AlInCu2S2TeSe (P1, #1) ((3+3) SL) was studied in r2SCAN meta-GGA, where its atomic volume equals 22.6 A^3/atom.